Simulation summary

Calculations on (cyclopentadienyl)tris(dimethylamido)hafnium adsorbed on a full inhibitor layer of butanethiol (bound by BuSH → C4H9S* + ½ H2; 5.7 per nm²), less one molecule per cell, on bare Ru(0001) surface (cell footprint 1.57 nm²) with r2SCAN+rVV10 (remark: not checked against measurements) yield an adsorption energy of the intact molecule, negative when bound of -0.74 eV.

With rev-vdW-DF2//r2SCAN+rVV10, we obtain for tricarbonyl(2,3-dimethylbutadiene)ruthenium adsorbed on a full inhibitor layer of acetic acid (bound by AcOH + OH* → C2H3O2* + H2O; 3.4 per nm²), less one molecule per cell, on a-SiO2 slab with 4.1 surface OH per nm² (cell footprint 1.45 nm²) (remark: not checked against measurements; one patch of a glass that a learned potential made; the slab has a lower form) an adsorption energy of the intact molecule, negative when bound of -0.65 eV.

Calculations on iodoethane adsorbed on bare W(110) (1.13 nm² cell) with optB88-vdW//r2SCAN+rVV10 (remark: not checked against measurements) yield an adsorption energy of the intact molecule, negative when bound of -1.30 eV.

With ωB97M-V//r2SCAN+rVV10, we obtain for HfCl4 adsorbed on amorphous Si3N4 with 4.3 NH2 and 4.3 NH per nm² (1.16 nm² cell) (remark: not checked against measurements; one patch of a glass that a learned potential made; the slab has a lower form) an adsorption energy of the intact molecule, negative when bound of -2.29 eV.

With optB88-vdW//r2SCAN+rVV10, we obtain for (2,4-dimethylpentadienyl)(ethylcyclopentadienyl)ruthenium adsorbed on a full inhibitor layer of pyridine (bound by pyridine → C5H4N* + ½ H2; 4.5 per nm²) on bare TiN(100) (1.78 nm² cell) (remark: not checked against measurements) an adsorption energy of the intact molecule, negative when bound of -0.80 eV.

With optB88-vdW//r2SCAN+rVV10, we obtain for MoF6 adsorbed on a-HfO2 surface covered with fluorine at 6.7 atoms/nm² (cell footprint 1.19 nm²) (remark: not checked against measurements; includes a rearrangement of the surface; one patch of a glass that a learned potential made; the slab has a lower form) an adsorption energy of the intact molecule, negative when bound of -1.30 eV.

Calculations on H2 adsorbed on a full inhibitor layer of butylphosphonic acid (bound by BuPO3H2 + OH* → PC4H10O3* + H2O; 4.7 per nm²) on amorphous Ta2O5 with 4.7 OH per nm² (1.27 nm² cell) with ωB97M-V//r2SCAN+rVV10 (remark: r2SCAN+rVV10 missed its lab check on layers' densities and losses; one patch of a glass that a learned potential made; the reference surface relaxed to a lower form; the slab has a lower form) yield an adsorption energy of the intact molecule, negative when bound of -0.19 eV.

Calculations on MoCl5 adsorbed on a full inhibitor layer of 1,2,4-triazole (bound by triazole → C2H3N3*; 2.6 per nm²) on bare Mo(110) (1.54 nm² cell) with r2SCAN+rVV10 (remark: not checked against measurements) yield an adsorption energy of the intact molecule, negative when bound of -2.83 eV.

Calculations on (dimethylamino)trimethylsilane adsorbed on a-InGaZnO4 slab with 6.9 surface OH per nm² (cell footprint 1.16 nm²) with HSE06-D3(BJ)//r2SCAN+rVV10 (remark: not checked against measurements; one patch of a glass that a learned potential made; the slab has a lower form) yield an adsorption energy of the intact molecule, negative when bound of -1.07 eV.

With optB88-vdW//r2SCAN+rVV10, we obtain for bis(cyclopentadienyl)dimethylhafnium adsorbed on bare C54-TiSi2(001) (1.57 nm² cell) (remark: not checked against measurements; a lower, reacted state exists; the slab has a lower form) an adsorption energy of the intact molecule, negative when bound of -1.43 eV.

Calculations on trimethoxy(phenyl)silane adsorbed on a-Al2O3 slab with 7.2 surface OH per nm² (cell footprint 2.22 nm²) with ωB97M-V//r2SCAN+rVV10 (remark: not checked against measurements; one patch of a glass that a learned potential made; the slab has a lower form) yield an adsorption energy of the intact molecule, negative when bound of -1.79 eV.

With r2SCAN+rVV10, we obtain for HfI4 adsorbed on model native oxide of W: a-WO3, 4.1 OH nm⁻² (cell footprint 1.46 nm²) (remark: not checked against measurements; one patch of a glass that a learned potential made) an adsorption energy of the intact molecule, negative when bound of -1.28 eV.

Calculations on tetrakis(ethylmethylamido)hafnium adsorbed on a full inhibitor layer of acetylacetone (enol) (bound by Hacac → C5H7O2* + ½ H2; 2.7 per nm²) on bare Cu(111) surface (cell footprint 1.48 nm²) with optB88-vdW//r2SCAN+rVV10 (remark: not checked against measurements; the inhibitors move aside, over an unknown barrier) yield an adsorption energy of the intact molecule, negative when bound of -1.40 eV.